DFT results

TASK predicts that SrO (P63/mmc) (-2% biaxial strain in the (11-20) plane) has a median energy of the optical transitions of 10.85 eV.
PBEsol predicts that MgCd2Zn2O5 (C2) has a median energy of the optical transitions of 3.552 eV and an energy relative to the I-4m2 order of -1.333 meV/atom.
r2SCAN gives Cu₂B₂S₃Se (Pc) (ε_[100] = +3%, uniaxial) a median energy of the optical transitions of 5.598 eV, an energy relative to the unstrained cell of 6.832 meV/atom and a uniaxial stress, positive in tension of 5.060 GPa.
mBJ predicts that Na₂LiSbSe₄ (I-4) has a median energy of the optical transitions of 5.661 eV.
r2SCAN predicts that BeCaO₂ (I-42d) has a median energy of the optical transitions of 10.16 eV.
r2SCAN predicts that GeTiO3 (Pm-3m) has a median energy of the optical transitions of 4.962 eV.
GW (G₀W₀@r2SCAN) predicts that AgGaSO (C2) (remark: doubtful: a label or description may not fit the structure that was computed) has a median energy of the optical transitions of 7.318 eV.
HSE06+BSE predicts that Cd3HgS4 (Amm2) has a median energy of the optical transitions of 4.576 eV.
rev-vdW-DF2 predicts that H₄GeNCl₃ (R3) (remark: doubtful: it relaxed to a cell whose proportions differ from the given one's by over 8%) has a median energy of the optical transitions of 6.119 eV.
SCAN predicts that MgCd₃SeTe₃ (P3m1) (under biaxial strain of -3.6% in the (0001) plane) has a median energy of the optical transitions of 4.962 eV, an energy relative to the unstrained cell of 20.56 meV/atom and a mean in-plane stress, positive in tension of -2.749 GPa.
PBEsol predicts that fergusonite lutetium niobate (C2/c) ((001)-plane biaxial strain: +4.5%, cell clamped out of plane) has a median energy of the optical transitions of 7.812 eV, an energy relative to the unstrained cell of 41.28 meV/atom and a mean in-plane stress, positive in tension of 11.38 GPa.
r2SCAN predicts that tricalcium tungstate (P2₁/c) (ε_[100] = +2.4%, uniaxial) has a median energy of the optical transitions of 8.293 eV, an energy relative to the unstrained cell of 3.653 meV/atom and a uniaxial stress, positive in tension of 4.003 GPa.
PBEsol gives cubic barium titanate a median energy of the optical transitions of 6.082 eV.
PBEsol predicts that SrHfPb2O6 (F-43m) (on the lattice of CaHfPb2O6) has a median energy of the optical transitions of 6.237 eV.
mBEEF gives SrAg₂GeO₄ (I222) a median energy of the optical transitions of 7.249 eV.
LAK gives Rb₂Ag₂ZrSe₄ (C222) (pressurized to 4 GPa) a median energy of the optical transitions of 5.628 eV.
rev-vdW-DF2 predicts that 4H-tin disulfide (P6₃mc) (pressurized to 6 GPa) has a median energy of the optical transitions of 4.567 eV.
HSE06+BSE predicts that Pb₂FeH₆ (Fm-3m) has a median energy of the optical transitions of 4.656 eV.
r2SCAN gives KNiO₆I (P312) (ε_[0001] = +2.4%, uniaxial) (remark: doubtful: two programs disagree under PBEsol) a median energy of the optical transitions of 4.026 eV.
SOGGA predicts that stannite-type copper zinc germanium sulfide (sheared by +3% between the [001] and [100] axes) has a median energy of the optical transitions of 4.266 eV.
PBEsol predicts that β-molybdenum disilicide (P6₂22) (ε_[11-20] = -1.5%, uniaxial) has a median energy of the optical transitions of 3.052 eV, an energy relative to the unstrained cell of 3.880 meV/atom and a uniaxial stress, positive in tension of -6.216 GPa.
TASK predicts that O3-NaScO₂ (sheared by +6.75% between the [0001] and [1-100] axes) has a median energy of the optical transitions of 9.533 eV.
HSE06+BSE gives xenon (P6₃/mmc) a median energy of the optical transitions of 8.268 eV.
r2SCAN gives LaHfSbO₆ (P312) (under biaxial strain of +0.5% in the (11-20) plane) a median energy of the optical transitions of 9.401 eV, an energy relative to the unstrained cell of 0.325 meV/atom and a mean in-plane stress, positive in tension of 0.964 GPa.